{"formula": "GaAlAs2 (P-4m2) with Si on 12.5% of the Ga sites (1.4×10²¹ cm⁻³)", "case": "ordered alloy, periodic array of neutral dopants, at the undoped r2SCAN lattice, no spin-orbit coupling", "xc": "HSE06 on r²SCAN geometries", "remark": "this method missed its lab check; the sampled k-points may miss some valleys", "E_F − E_VBM [eV]": 2.191, "optical band gap widening [eV]": 0.338, "electron conductivity effective mass [m_0]": 0.354, "unscreened Drude plasma energy [eV]": 2.31}